Calculated properties

The (110) surface of InPtZr [F-43m] (thickness t = 11.2 Å) was studied in HSE06 (remark: doubtful: it includes the strain energy of another functional's geometry), where its surface energy equals 1.4 J/m2.
The (010) surface of Cu2HgGeSSe3 [Cm] (12.1 Å film) was studied in r2SCAN, where its surface energy equals 0.5 J/m2.
The (010) surface of AlIn3N3P [Cm] (thickness t = 7.1 Å) was studied in LAK (remark: doubtful: it includes the strain energy of another functional's geometry), where its surface energy equals 1.1 J/m2.
The (11-20) surface of CuMgAs [P3m1] (thickness t = 4.1 Å) was studied in r2SCAN, where its surface energy equals 0.8 J/m2.